Calculations on the point defect V<sub>W</sub>[0] (site 1 of 2) in TaWMoP<sub>3</sub> [Pmm2] (48-atom simulation cell) with r²SCAN yield a density of states within about 0.4 eV of the Fermi energy of 0.332 states/eV per atom.
With vdW-DF3-opt1, we obtain for Sn3Si11C2 [P3m1] a density of states within about 0.4 eV of the Fermi energy of 0.135 states/eV per atom.
With EAM (force field), we obtain for Zr<sub>4</sub>CoPt [I422] a bulk elastic modulus of 132 GPa.
With HSE06, we obtain for CsF<sub>2</sub> [I4/mmm] (remark: doubtful: it includes the strain energy of another functional's geometry) an E<sub>f</sub> of -1.5 eV/atom.
With r2SCAN+SOC, we obtain for the point defect Lu<sub>Ti</sub> (site 3 of 3) in Ba<sub>2</sub>Ti<sub>6</sub>O<sub>13</sub> [C2/m] (sublattice concentration 1/12) (remark: doubtful: it includes the strain energy of another functional's geometry) a ΔE<sub>sub</sub> of -1.0 eV.
With GGA-PBEsol, we obtain for Hf3Ni2SiGe3 [Cm] a volume per atom of 15 A^3/atom.
With LDA, we obtain for a CaCu<sub>2</sub>Al<sub>2</sub>(100) slab [P4/nmm] (6.2-Å-thick slab) an electron work function of 3.8 eV.
With GGA-PBEsol, we obtain for the point defect As<sub>N</sub> (3-fold site) in FeN<sub>4</sub> [P-1] (sublattice concentration 1/28) a density of states within about 0.4 eV of the Fermi energy of 0.340 states/eV per atom and a maximum spin magnetic moment on a single atom of 0.451 μ_B.
Calculations on the point defect V<sub>Ga</sub>[0] (site 3 of 3) in Ca<sub>2</sub>ZnGa<sub>4</sub>Al<sub>3</sub> [P-4m2] (30-atom simulation cell) with GGA-PBEsol yield a density of states within about 0.4 eV of the Fermi energy of 0.288 states/eV per atom.
In experiments on bulk ZnMoO4 (wolframite, P2/c), the band gap is 3.22 eV. Calculations on a wolframite-type ZnMoO<sub>4</sub>(001) slab (4.9-Å-thick slab) with HSE06 yield a computed minimum direct band gap of 4.938 eV.
Calculations on Br substituting for Se in MgCdZn2Se4 [I-42m] (1 in 16) with HSE06 (remark: doubtful: it includes the strain energy of another functional's geometry) yield a ΔE<sub>sub</sub> of 1.6 eV.
With r²SCAN, we obtain for a CdHgSe<sub>2</sub>(010) slab [Cm] (8.7-Å-thick slab) an ionization potential of 5.8 eV.
With HSE06, we obtain for the (001) surface of Pb2SeTe [P4/nmm] (12.6 Å film) a surface energy per unit area of 0.1 J/m^2.
Calculations on the (010) surface of Au5Zn2Al2 [C2/m] (4.4 Å film) with GAM yield a density of states within about 0.2 eV of the Fermi energy of 0.311 states/eV per atom.
Calculations on the point defect V<sub>Cr</sub>[0] in CrTiHfN<sub>3</sub> [P3m1] (24-atom simulation cell) with vdW-DF2 (remark: not the ground state) yield a density of states within about 0.4 eV of the Fermi energy of 0.351 states/eV per atom, a near-E<sub>F</sub> spin polarization of -8.65 %, a cell spin magnetic moment of 5.732 μ_B and a maximum spin magnetic moment on a single atom of 2.256 μ_B.
Calculations on the point defect V<sub>P</sub>[0] in La<sub>3</sub>PSe<sub>2</sub> [Immm] (30 atoms per supercell, pure elements as reference) with GGA-PBEsol yield an energy of formation of 4.0 eV.
Calculations on the point defect Cr<sub>Rh</sub>[0] (next to 2 Cr and 10 Rh) in CrRh<sub>8</sub> [I4/mmm] (27-atom simulation cell) with GGA-PBEsol yield a density of states within about 0.4 eV of the Fermi energy of 1.075 states/eV per atom, a cell spin magnetic moment of 0.053 μ_B and a maximum spin magnetic moment on a single atom of 0.061 μ_B.
With r²SCAN, we obtain for Pd<sub>2</sub>Co<sub>2</sub>Ni<sub>2</sub>SiGe<sub>2</sub> [Pm] a total magnetic moment per atom of 0.3 Bohr magnetons per atom.
With PBEsol+DMFT, we obtain for the point defect Pt<sub>Ir</sub> in TiIrCoAl [F-43m] (sublattice concentration 1/8) a max. long-lived d moment (PM state) of 0.794 μ_B and a largest unscreened (instantaneous) d-shell local moment of 1.549 μ_B.
Calculations on Ta<sub>6</sub>Co<sub>12</sub>AsP<sub>11</sub> [P31m] with HSE03 yield a density of states within about 0.4 eV of the Fermi energy of 0.397 states/eV per atom.
With r²SCAN, we obtain for the point defect Ga<sub>Si</sub> in Ca<sub>4</sub>Al<sub>3</sub>Si [Pmm2] (sublattice concentration 1/4) a ΔE<sub>sub</sub> of 0.2 eV.
Calculations on the point defect La<sub>Ca</sub> in CaRhF<sub>6</sub> [R-3] (sublattice concentration 1/4) with r²SCAN (remark: doubtful: two programs disagree under PBEsol) yield a unit-cell edge length c of 14.85 Å.
With r2SCAN+rVV10, we obtain for ZrNbSe<sub>3</sub>Te [Pm] a density ρ of 6.114 g/cm3, a nearest-neighbor distance averaged over all atoms of 2.661 Å, an a of 6.369 Å, a length of lattice vector b of 3.669 Å, a unit-cell edge length c of 12.75 Å and a lattice parameter β (conventional cell) of 90.07 degrees.
Calculations on KRbAl2As2O [P-1] with r²SCAN (remark: doubtful) yield a hole effective mass m<sub>h</sub>* harmonically averaged over directions of 0.480 m0.
Calculations on the point defect V<sub>S</sub>[0] (site 7 of 7) in Pb<sub>4</sub>Sn<sub>4</sub>S<sub>7</sub>Se [Pm] (32 atoms per supercell, pure elements as reference) with GGA-PBEsol yield an energy of formation of 2.1 eV.
Calculations on TiGa6AlAs8 [P1] (middle pair) with SevenNet-0+D3(BJ) (machine-learned potential) yield an energy change ΔE on forming the pair from isolated defects of -0.182 eV.
Calculations on a Zn<sub>4</sub>Al<sub>3</sub>(0001) slab [P6<sub>3</sub>/m] (11.5-Å-thick slab) with GGA-PBEsol (remark: doubtful) yield a surface energy per unit area of 0.7 J/m^2.
With HSE03, we obtain for V<sub>2</sub>NiSi<sub>2</sub> [C2/m] a density of states within about 0.2 eV of the Fermi energy of 0.317 states/eV per atom.
Experimentally, Mg2GeO4 (Fd-3m) has a shear modulus of 110 GPa (spinel, single crystal, 298 K), a C11 of 300 GPa (spinel, single crystal, 298 K), a C12 of 118 GPa (spinel, single crystal, 298 K) and a C44 of 126 GPa (spinel, single crystal, 298 K). With rigid-ion Morse (force field), we obtain for gamma-Mg<sub>2</sub>GeO<sub>4</sub> an arithmetic mean of the Voigt and Reuss shear moduli of 85.22 GPa, an isotropic Young's modulus in the Voigt–Reuss–Hill (VRH) scheme of 219.1 GPa, a stiffness matrix element C11 of 257.1 GPa, a stiffness matrix element C12 of 127.0 GPa, a stiffness matrix element C44 of 102.1 GPa and a Poisson's ratio (Voigt–Reuss–Hill average) of 0.286.
With r2SCAN+SOC, we obtain for B<sub>5</sub>P<sub>2</sub>AsSb<sub>2</sub> [Imm2] (remark: doubtful: it includes the strain energy of another functional's geometry) an E<sub>f</sub> of 0.0 eV/atom.
Calculations on the point defect V<sub>C</sub>[0] (site 3 of 3) in Sn<sub>3</sub>Si<sub>4</sub>C<sub>3</sub> [P1] (30 atoms per supercell, pure elements as reference) with r²SCAN yield an energy of formation of 1.0 eV.
Calculations on a Ru<sub>5</sub>Rh(10-10) slab [R32] (4.0-Å-thick slab) with r²SCAN yield an electron work function of 4.4 eV.